Simulation summary

Crystal  Space group  System  Theory  Remark  Result
CuC4N2H4Cl2  -  freestanding sheet  HSEsol  -  electron affinity 3.84 eV
Re2SSe2Te  P-1  sheet, 1 layer  DFT (LDA)  doubtful: it includes the strain energy of another functional's geometry  formation energy -0.39 eV/atom
rhombohedral HoKS2 (11-20) surface  #166  4.0 Å thick layer  DFT-HSE06  not the ground state  ionization energy 5.85 eV
hexagonal Pd12Ca  #191  -  GAM  -  density of states within about 0.4 eV of the Fermi level 1.471 states/eV per atom
orthorhombic Ni5Pt6P (0 0 1) surface  #71  5.7 Å thick layer  DFT-PBEsol  -  work function 5.35 eV
monoclinic Ni5Pt6Mn  #10  -  DFT-PBEsol  -  density of states within about 0.4 eV of the Fermi level 1.455 states/eV per atom; spin polarisation near the Fermi level -9.39 %; shear modulus (Hill average) 98.63 GPa; Young's modulus (Hill average) 258.6 GPa; largest spin moment on one atom 3.244 μB; Poisson's ratio (Hill average) 0.311
monoclinic ZnCdSSe (0 1 0) surface  #6  10.1 Å thick layer  DFT-r2SCAN  -  ionization energy 6.08 eV
orthorhombic AlInBP3 (0 1 0) surface  #44  3.7 Å thick layer  DFT-HSE06  -  electron affinity 3.56 eV